rev-vdW-DF2 run on bare Mo(110), band of the rock of CH3 bonded to In and Mo (the higher in wavenumber of 2 such; one mode per cell) at the reacting site after the step InMe3 → InMe2* + Me*, 1.1 nm² cell (remark: such values missed their lab check in r2SCAN+rVV10; the product may have lower forms) finished: harmonic wavenumber = 594 cm-1
HSE06 on r2SCAN geometries run on amorphous In-Ga oxide (In:Ga = 1:1), O atom (bonded to 3 In and 1 Ga; 2.49 Å from the defect) at an O vacancy holding one H (charge -1; as H on metal; the missing O was bonded to 3 In and 1 Ga; nearest metals In at 1.6 Å, Ga at 1.7 Å, In at 2.4 Å, In at 2.4 Å and Ga at 3.6 Å) (remark: such values missed their lab check; a learned potential made the glass; metals trap two of the electrons, and in HSE06 such forms are almost never as stable as charge +1; the sign means little, as η is near 1) finished: quadrupole coupling C_Q of ¹⁷O = 3.43 MHz
harmonic transition-state theory on optB88-vdW//rev-vdW-DF2 run on reaction Rh(CH2CHCHCH2)(Cp)* → Rh(cyclo[CCHCHCHCH])(CH2CHCHCH2)* + H* on Rh(211) precovered with 11.2 H per nm², in-plane cell area 1.78 nm² (remark: the same calculation in rev-vdW-DF2 missed its lab check on clean surfaces' barriers; may be too fast, as any rise to the separated fragments isn't counted) finished: log10 of the forward rate constant in s⁻¹ (200 °C) = 7.9, log10 of the forward rate constant in s⁻¹ (300 °C) = 8.8, log10 of the forward rate constant in s⁻¹ (400 °C) = 9.4, log10 of the reaction probability per collision from the gas (300 °C, if the layer doesn't block it) = 0.0
PW6B95-D3(BJ)//ωB97X-D3(BJ) run on the gas-phase oxygen transfer Ir(C2H4)(acac) + N2O → IrO(C2H4)(acac) + N2, acac: acetylacetonate (remark: the same calculation in ωB97M-V missed its lab check on activation energies; spin-contaminated; strong spin-orbit coupling is left out; a far lower saddle may exist) finished: activation enthalpy at 298 K (from separated reactants, singlet path) = -10.0 kJ/mol
DD-r2SCAN run on gallium monophosphide (GaP), gallium self-interstitial (Ga_i), N↑ − N↓ equivalent to 1 μB at q = 0 and 0 μB at q = -1 (remark: one charge is never the lowest (negative U); such values missed their lab check) finished: relaxation energy (charge 0, from the geometry of charge -1) = 0.22 eV, Huang Rhys factor (charge 0, from the geometry of charge -1) = 16, effective phonon energy (charge 0, along the 0/-1 configuration coordinate) = 13 meV, relaxation energy (charge -1, from the geometry of charge 0) = 0.32 eV, Huang Rhys factor (charge -1, from the geometry of charge 0) = 19, effective phonon energy (charge -1, along the 0/-1 configuration coordinate) = 16 meV
PBEsol run on α-cristobalite SiO2(101) with 4.9 single silanols per nm², band of the torsion of OH bonded to B (mixed with the torsion of OH bonded to Si; the higher in wavenumber of 2 such; one mode per cell) at the reacting site before the step B-O-H* + Hf(NMe2)4 → B-O-Hf(NMe2)3* + HNMe2 (earlier: BCl3 binds at O-H and loses Cl as HCl, then H2O replaces the grafted group's Cl with OH, releasing HCl (twice)), 1.6 nm² cell (remark: not checked against measurements; rough, from few k-points) finished: infrared intensity (per cell, summed over both in-plane directions) = 42 km/mol
r2SCAN-D4//ωB97X-D3(BJ) run on gaseous Co(MeCp)(chd)⁻, doublet, anion of: (1,3-cyclohexadiene)(methylcyclopentadienyl)cobalt finished: electronic energy of the quartet relative to the doublet = 0.61 eV
HSE06//r2SCAN+rVV10 run on fluorinated anatase-phase TiO2(101) with 5.2 and 5.2 nm⁻² of terminal and bridging F respectively, after replacing 3.4 nm⁻² O by 2 F each, reaction O(surface) + 2 HF(g) → 2 F(surface) + H2O(g), surface area of 1.16 nm² per cell (remark: not checked against measurements; a rebuilt layer, which a real surface needn't reach) finished: mean reaction energy (from zero up to this coverage) = -0.72 eV, mean reaction energy (from 2.6 per nm² up to this coverage) = -0.97 eV
r2SCAN+rVV10 run on pristine TiN (100) facet, N atom (in H6NSi2; bonded to 2 Si, and to Ti of the surface) of the adsorbed product of the step SiH3(NSi2H6) → SiH3* + NSi2H6*, adsorbate coverage of 0.86 per nm² (remark: the program warned about the relaxation's electronic state; the product may have lower forms) finished: bond length N-Si = 1.71 Å, bond length N-Ti (to the surface) = 2.18 Å, height above the adsorbate-free surface's top heavy atom = 2.1 Å
LAK on r2SCAN geometries run on amorphous InGaZnO4 (cooled at 3 K/ps), hydroxyl's H at interstitial H (charge +1) (remark: such values missed their lab check, which had only other elements; a learned potential made the glass; some sites include a lasting rearrangement of the glass) finished: size of the quadrupole coupling C_Q of ²H (mean over 33 sites) = 0.230 MHz, size of the quadrupole coupling C_Q of ²H (lowest of 33 sites) = 0.123 MHz, size of the quadrupole coupling C_Q of ²H (highest of 33 sites) = 0.300 MHz, scatter (1σ) of the size of the quadrupole coupling C_Q of ²H (over 33 sites) = 0.045 MHz, size of the quadrupole coupling C_Q of ²H (mean over the 3 sites where its O is bonded to 2 In) = 0.246 MHz, size of the quadrupole coupling C_Q of ²H (mean over the 5 sites where its O is bonded to 2 In and 1 Zn) = 0.271 MHz
optB88-vdW//rev-vdW-DF2 run on COH adsorbed on Al/Ru-terminated RuAl(110) (remark: the same calculation in rev-vdW-DF2 missed its lab check) finished: formation energy (against CH4(g), H2O(g) and H2(g)) = 0.96 eV
r2SCAN ΔSCF on r2SCAN+rVV10 geometries run on GaN (10-10) face with all top gallium sites singly occupied by NH2 and all top nitrogen sites singly occupied by hydrogen, O atom (bonded to N and Ga of the surface; accepting an H bond from N) of reacted atomic O (turned into H2NO (with NH2 from the slab, on Ga)), adsorbate coverage of 1.01 per nm² (remark: not checked against measurements; other products may be lower) finished: core-level O 1s binding-energy shift (relative to O bonded to 2 H in gaseous H2O) = -4.17 eV, initial-state part of the O 1s shift (relative to O bonded to 2 H in gaseous H2O) = -0.51 eV, final-state (screening) part of the O 1s shift (relative to O bonded to 2 H in gaseous H2O) = -3.66 eV